Calculated properties

Si4O5N2/Si(001), Si dangling bond (backed by three Si, a model of the Pb1 centre) with Al in place of the Si near the interface, 1.1 Å deep in Si, measured from interface 2 | HISS (remark: one site in one model; a hybrid's energy for a metal is a doubtful reference; not checked against measurements) | passivation reaction energy (negative if exothermic) exchanging atoms with fcc Al and Si (Fermi level at mid-gap of Si): -0.18 eV
a Si dangling bond (backed by three C) with Al in place of the Si near the interface of SiO2 on the polar faces of 4H-SiC, 0.8 Å into the 4H-SiC from interface 1, the Si face, (0001), of 4H-SiC against SiO2 | DFT-HSE06 (remark: one site in one model; a hybrid's energy for a metal is a doubtful reference; not checked against measurements) | passivation reaction energy (negative if exothermic) exchanging atoms with fcc Al and Si (Fermi level at mid-gap of 4H-SiC): -0.87 eV